Simulation summary

Calculations on Al substituting for Cu in CuBC4N4 in P-43m (1 in 4) with PBEsol+D3(BJ) yield a net μ_spin per cell of 1.999 μ_B and a maximum local spin moment of 0.137 μ_B.